Computed values

HSE12s gives In3AlPNSb2 in Pm (remark: doubtful: the cell and its end members may not have kept one structure) an energy of mixing from In3AlP2Sb2 and In3AlN2Sb2 in the Pm structure of 77.85 meV/atom.